DFT results

[r2SCAN on r2SCAN+rVV10 geometries] clean α-Al2O3(0001) surface, surface Al atom (bonded to H and 3 O; 0.5 Å above the adsorbate-free surface's top heavy atom) beside reacted SiH3(NiPr2) (split into C6H16NSi (on Al and O) and H (on Al)), surface coverage 0.73 nm⁻² (remark: other products may be lower): Bader effective charge of aluminum in the ground state = 2.42 e, Al Bader charge (core-hole state, incl. hole charge) = 2.77 e